Crystal & Space group & System & Functional & Remark & Result \\
\hline
monoclinic HfZrO4 & No. 7 & gallium-on-hafnium substitution (GaHf), compositionally ordered alloy & DFT (r2SCAN) & - & metastable transition level above valence band (-1/-2) 4.62 eV \\
ZnO & - & oxygen divacancy (VO–VO) & DFT (r2SCAN) & v_O–v_O(+4) may not be converged & metastable transition level above valence band (+4/+3) 0.14 eV \\
wurtzite BeO & P63mc & F on O's site next to Li on Be's site & DFT (r2SCAN) & - & metastable transition level above valence band (0/-1) 8.27 eV; metastable transition level above valence band (-1/-2) 7.36 eV \\
monoclinic ZrO2 & No. 14 & calcium–gallium complex (CaZr–GaZr) & hybrid DFT (HSE06) & - & metastable transition level above valence band (-2/-3) 1.60 eV; metastable transition level below conduction band (-2/-3) 3.60 eV \\
zinc-blende ZnS & F-43m & Cl on S's site next to a vacancy of Zn & DFT (r2SCAN) & the host may rearrange around Cl_S–v_Zn(+1) & metastable transition level above valence band (+1/0) -0.02 eV \\
monoclinic HfO2 & No. 14 & indium–hydrogen complex (In_Hf–H_i) & hybrid DFT (HSE06) & - & metastable transition level above valence band (0/-1) 5.59 eV; metastable transition level below conduction band (0/-1) 0.09 eV; metastable transition level above valence band (-1/-2) 3.12 eV; metastable transition level below conduction band (-1/-2) 2.57 eV \\
GaN & - & lithium–vacancy complex (LiGa–VN) & hybrid DFT (HSE06) & - & metastable transition level above valence band (+1/0) 1.38 eV; metastable transition level below conduction band (+1/0) 1.82 eV; metastable transition level above valence band (0/-1) 1.20 eV; metastable transition level below conduction band (0/-1) 2.00 eV \\
theta-Al2O3 & - & gallium–gallium complex (GaAl–GaAl) & DFT (r2SCAN) & some electrons of Ga_Al–Ga_Al(-2) may be the host's own; the host may rearrange around Ga_Al–Ga_Al(-2) & metastable transition level above valence band (-1/-2) 5.64 eV \\